{"formula": "reaction SiCl* → Cl* + Si* on Si-terminated NbSi2(10-12) precovered with 3.9 N per nm²", "case": "surface cell area 1.53 nm²", "xc": "RPBE//rev-vdW-DF2", "remark": "the layer has a lower arrangement that the search missed; the surface itself rearranges; the search may have missed a lower arrangement of the layer", "energy of the transition state less that on the clean surface, both relative to the gas [eV]": 0.01}
{"formula": "decomposition HCOOH* → HCO* + OH* at 1.9 (Cp) nm⁻² precoverage on Ir(111)", "case": "surface cell area 1.61 nm²", "xc": "RPBE//rev-vdW-DF2", "remark": "the layer has a lower arrangement that the search missed; the clean surface's cell may differ in width", "energy of the transition state less that on the clean surface, both relative to the gas [eV]": 0.12}
{"formula": "the reaction Mo(PhMe)2* → Mo(cyclo[C(CH2)CHCHCHCHCH])(PhMe)* + H* on Mo(110) precovered with 9.1 NH per nm²", "case": "1.75 nm² cell", "xc": "RPBE//rev-vdW-DF2", "remark": "the layer has a lower arrangement that the search missed; the barrier may be too high, as the path starts above the reactants' lowest state; the layer rearranges into a higher form than its reference, and a lower one may exist", "energy of the transition state less that on the clean surface, both relative to the gas [eV]": 2.19}
{"formula": "reaction Rh(acac)(cod)* → Rh(CH3C(O)CHC(CH2)O)(cod)* + H* on Rh(111) precovered with 10.2 Si per nm²", "case": "1.57 nm² cell, acac: acetylacetonate, cod: 1,5-cyclooctadiene", "xc": "r2SCAN+rVV10//rev-vdW-DF2", "remark": "the same calculation in rev-vdW-DF2 missed its lab check on clean surfaces' barriers; the slab's lower magnetic state isn't used; it binds differently on the clean surface", "energy of the transition state less that on the clean surface, both relative to the gas [eV]": -0.02}
{"formula": "reaction Al(CH3CH(CH2)CH3)3* → Al(CH3CH(CH2)CH3)2* + CH3CH(CH2)CH3* on Al/Ni-terminated NiAl(110) precovered with 1.8 dmap per nm²", "case": "1.64 nm² cell, dmap: 1-dimethylamino-2-propoxide", "xc": "rev-vdW-DF2", "remark": "this method missed its lab check on clean surfaces' barriers; the layer rearranges into a higher form than its reference, and a lower one may exist; the search may have missed a lower arrangement of the layer; it binds differently on the clean surface", "energy of the transition state less that on the clean surface, both relative to the gas [eV]": 1.11}
{"formula": "H loss from adsorbed CoH(PF3)4 to give Co(PF3)4* and H* on the Co/Si termination of CoSi(100) after preadsorption of 2.6 N(CH3)2/nm²", "case": "surface cell area 1.56 nm²", "xc": "RPBE//rev-vdW-DF2", "remark": "the clean surface's value is doubtful", "energy of the transition state less that on the clean surface, both relative to the gas [eV]": 0.87}
{"formula": "the reaction Cu(P(CH3)3)(acac)* → Cu(acac)* + P(CH3)3* on Al-terminated θ-CuAl2(001) precovered with 2.7 CH3CH(CH2)CH3 per nm²", "case": "1.83 nm² cell, acac: acetylacetonate", "xc": "RPBE//rev-vdW-DF2", "remark": "the saddle has no imaginary mode on a rigid slab; the surface itself rearranges; the search may have missed a lower arrangement of the layer; the clean surface's value is doubtful; further bonds break past the saddle", "energy of the transition state less that on the clean surface, both relative to the gas [eV]": 1.95}
{"formula": "the reaction SiH3Cl* → SiH3* + Cl* on Ni/Si-terminated NiSi(111) precovered with 2.6 PF3 per nm²", "case": "1.16 nm² cell", "xc": "r2SCAN+rVV10//rev-vdW-DF2", "remark": "the same calculation in rev-vdW-DF2 missed its lab check on clean surfaces' barriers; the clean surface was searched harder than the layer", "energy of the transition state less that on the clean surface, both relative to the gas [eV]": 0.11}
{"formula": "SiH2I2* → SiH2I* + I* over Si-terminated tetragonal MoSi2(112) in the presence of 4.0 PF3 per nm²", "case": "surface cell area 1.24 nm²", "xc": "r2SCAN+rVV10//rev-vdW-DF2", "remark": "the same calculation in rev-vdW-DF2 missed its lab check on clean surfaces' barriers; the layer has a lower arrangement that the search missed; the surface itself rearranges; counts from the reactant's rearranged layer; the top may be too high, as its layer is in a higher form than the reactant's; the search may have missed a lower arrangement of the layer; only an estimate, as no saddle converged; it binds differently on the clean surface", "energy of the transition state less that on the clean surface, both relative to the gas [eV]": 0.05}
{"formula": "breakdown of SiH(CH3)3* into SiH(CH3)2* and CH3* on an Ru(0001) surface carrying a preadsorbed Cl layer of 5.9 atoms per nm²", "case": "surface cell area 1.02 nm²", "xc": "RPBE//rev-vdW-DF2", "remark": "the barrier may be too high, as the path starts above the reactants' lowest state; only an estimate, as no saddle converged; the clean surface's value is doubtful", "energy of the transition state less that on the clean surface, both relative to the gas [eV]": -0.21}
{"formula": "reaction ScCp2Cl* → ScCp2* + Cl* on Al/Sc-terminated Al3Sc(111) precovered with 10.3 Sc per nm²", "case": "surface cell area 2.03 nm²", "xc": "r2SCAN+rVV10//rev-vdW-DF2", "remark": "the same calculation in rev-vdW-DF2 missed its lab check on clean surfaces' barriers; may include the slab's own magnetism; the program warned about an electronic state; it binds differently on the clean surface", "energy of the transition state less that on the clean surface, both relative to the gas [eV]": -2.13}
{"formula": "the reaction SiH3Cl* → SiH3* + Cl* on Ru/Si-terminated CsCl-type RuSi(110) precovered with 14.4 Si per nm²", "case": "0.97 nm² cell", "xc": "rev-vdW-DF2", "remark": "this method missed its lab check on clean surfaces' barriers; it binds differently on the clean surface", "energy of the transition state less that on the clean surface, both relative to the gas [eV]": 1.42}
{"formula": "reaction H2* → 2 H* on Si-terminated CoSi2(111) precovered with 10.8 H per nm²", "case": "surface cell area 1.12 nm²", "xc": "optB88-vdW//rev-vdW-DF2", "remark": "the same calculation in rev-vdW-DF2 missed its lab check on clean surfaces' barriers; the clean surface's value is doubtful; it binds differently on the clean surface", "energy of the transition state less that on the clean surface, both relative to the gas [eV]": 0.40}
{"formula": "TaCl5* dissociation into TaCl4* and Cl* on Al-terminated Al3Ta(110) with 17.2 preadsorbed H atoms per nm²", "case": "surface cell area 1.4 nm²", "xc": "rev-vdW-DF2", "remark": "this method missed its lab check on clean surfaces' barriers; the surface itself rearranges; the search may have missed a lower arrangement of the layer; may include a further rebuilding of the surface; it binds differently on the clean surface", "energy of the transition state less that on the clean surface, both relative to the gas [eV]": 0.53}
{"formula": "reaction SiH4* → SiH3* + H* on Si-terminated PtSi(011) (axes b < a < c) precovered with 3.8 CH3 per nm²", "case": "surface cell area 1.58 nm²", "xc": "rev-vdW-DF2", "remark": "this method missed its lab check on clean surfaces' barriers; it binds differently on the clean surface", "energy of the transition state less that on the clean surface, both relative to the gas [eV]": 0.14}
{"formula": "reaction Ti(N(CH3)2)3(Cp)* → Ti(CH3NCH2)(N(CH3)2)2(Cp)* + H* on Si-terminated C54-TiSi2(111) precovered with 3.3 N(CH3)2 per nm²", "case": "surface cell area 1.82 nm²", "xc": "r2SCAN+rVV10//rev-vdW-DF2", "remark": "the same calculation in rev-vdW-DF2 missed its lab check on clean surfaces' barriers; the surface itself rearranges; it binds differently on the clean surface", "energy of the transition state less that on the clean surface, both relative to the gas [eV]": 1.05}